Calculated properties

Q: What does r2SCAN-D4//ωB97X-D3(BJ) give for the gas-phase dissociative electron attachment e⁻ + SnMe2Cl2 → SnMeCl2⁻ + CH3 (remark: not checked against measurements)?
A: The Eth (thermochemical, 0 K) is -0.40 eV.